DFT results

Q: What does one-shot HSE06 on r2SCAN+rVV10 orbitals and geometries give for a free-standing (111) film of 5 cation layers cut from monoclinic (P21/c) ZrO2 (with 2 × (O replaced by NH) on each face per 49 Å² cell) (remark: not checked against measurements; sensitive to the arrangement of H; the k-mesh can miss a band edge)?
A: The electron affinity (EA) based on the bulk conduction band edge, averaged over the top and bottom surfaces is 1.71 eV.

Task: estimate the DFT-PBEsol result for Si at the Mo(110)/TiN(111) coincidence interface with N-terminated TiN (one solute atom per 0.98 nm², matched at 14:13 surface cells, rotated by 0.8°, TiN strained by 0.2% and -2.7%) (remark: the same calculation in r2SCAN missed its lab check; an idealized interface, with no sites tried inside the TiN; the fracture surfaces are metastable).
Answer: Rice-Wang ΔW<sub>sep</sub> per solute, solute retained on the cleaved Mo surface (< 0 embrittling) -1.19 eV

Task: estimate the DFT-PBEsol result for D019 Al<sub>3</sub>Y [P6<sub>3</sub>/mmc, hexagonal] (r2SCAN structure).
Answer: ρ₀λ product along a (constant mean free path approximation) 26.6 ×10⁻¹⁶ Ω m², c-axis ρ₀λ figure of merit in the constant-mean-free-path approximation 11.0 ×10⁻¹⁶ Ω m² and ρλ (constant λ, from direction-averaged σ) 18.0 ×10⁻¹⁶ Ω m²

Q: What does r2SCAN-D4//ωB97X-D3(BJ) give for gas-phase BaBr homolysis to Ba and Br (remark: not checked against measurements)?
A: The BDE(0 K) is 4.46 eV.

Task: estimate the r2SCAN on HSE06 geometries result for the Va<sub>N</sub>–Va<sub>Si</sub> pair in sinoite (N<sub>2</sub>OSi<sub>2</sub>) (charge +1, spin 1, about C1 symmetry, nucleus: Si with 1 O at 1.62 Å and 3 N at 1.72 to 1.74 Å, 1.72 Å from the atom with the most spin, mean of 2 alike).
Answer: Voronoi spin population of the atom 0.002 electrons

Task: estimate the HISS result for complex of one oxygen vacancy and 2 hydrogen atoms near the a-HfO<sub>2</sub>/a-InGa<sub>3</sub>Zn<sub>2</sub>O<sub>8</sub> interface (2.0 Å into the amorphous HfO2 from interface 1) (remark: one site in one model; one charge is only metastable; the passivant doesn't stay bonded at the defect; includes a wider rearrangement of the stack; the same calculation in HSE06 missed its lab check).
Answer: thermodynamic transition level ε(+4/+2) relative to the valence band maximum of amorphous InGa<sub>3</sub>Zn<sub>2</sub>O<sub>8</sub> 4.26 eV

Q: What does DFT-PBEsol give for polar orthorhombic (Pca21) ZrO2 with Ti on 6.25% of the cation sites ((111) film at +2% biaxial strain, one quasi-random Zr30Ti2O64 cell, uniform polarization reversal with oxygen crossing the cation planes, through Pbcm) (remark: the same calculation in r2SCAN+rVV10 missed its lab check; real films switch at far lower fields)?
A: The forward intrinsic coercive field (maximum-slope estimate from the switching path) is 13.4 MV/cm and the intrinsic E<sub>c</sub> from the steepest slope of the path (backward) is 14.3 MV/cm.

Q: What does r2SCAN+rVV10 give for the removal of one surface atom as TiO2(g) on initially pristine TiN (100), with 5.6 N per nm² replaced by O (0.71 nm² cell) (remark: not checked against measurements; an upper bound)?
A: The lowest removal energy found among the sites, with any ligands supplied by the surface is 10.68 eV.

Q: What does r2SCAN+rVV10 give for one cesium atom on an unsupported 1H-MoS<sub>2</sub> monolayer with two neighbouring sulfur vacancies on the upper side (remark: not checked against measurements)?
A: The top-to-bottom penetration barrier (E<sub>b</sub>) from the as-landed adsorbed state is 11.84 eV and the penetration barrier from below, relative to the landing site is 11.54 eV.

Task: estimate the DFT-PBEsol result for an O vacancy in a stack of orthorhombic Hf<sub>0.5</sub>Zr<sub>0.5</sub>O<sub>2</sub> sandwiched between TiN(111) electrodes with an O excess of 5.6 nm⁻² (1.3 Å from the electrode's outer plane at interface 2, at a site bonded to 3 Ti + 1 Zr, 6.3×10¹³ per cm²) (remark: one site in one model).
Answer: electron transfer to the electrode from the defect (QTAIM/Bader), number of electrons 0.77

Task: estimate the DFT-r2SCAN result for Al–vacancy pair on the W sublattice in Al<sub>5</sub>W [P6<sub>3</sub>22, hexagonal] (remark: not checked against measurements; its lowest form is Al vacancy plus 2 × Al on W's site; uses lower magnetic states in which it wasn't relaxed).
Answer: E<sub>bind</sub> (positive if bound) for Al vacancy and 2 × Al on W's site 1.23 eV

Q: What does ωB97M-V//ωB97X-D3(BJ) give for gaseous FeO(OH)⁺ (cation of: hydroxooxoiron)?
A: The ground state multiplicity M is 5.